{"compound": "3C-SiC", "space_group": "F-43m", "system": "point defect Ni_Si, 3C polytype, charge +1, spin 1/2, about C3v symmetry, nucleus: Si with 4 C at 1.88 to 1.89 Å, 3.07 Å from the atom with the most spin, mean of 3 alike", "method": "PBEsol on HSE06 geometries", "remark": "the isotropic part lacks core polarization", "Fermi-contact hyperfine coupling a for silicon-29 [MHz]": 8.77, "²⁹Si anisotropic hyperfine parameter b (with A∥ = a + 2b) [MHz]": 0.01}
{"compound": "diamond cubic Si", "space_group": "Fd-3m", "system": "In on Si's site next to Te on Si's site, charge 0, spin 1/2, about C3v symmetry, nucleus: Si with 4 Si at 2.35 to 2.36 Å, 5.75 Å from the atom with the most spin, mean of 3 alike", "method": "DD-PBE0 on HSE06 geometries", "remark": "the cell is far too small for this state; the isotropic part lacks core polarization", "Fermi-contact hyperfine coupling a for silicon-29 [MHz]": -22.7, "²⁹Si anisotropic hyperfine parameter b (with A∥ = a + 2b) [MHz]": -0.21}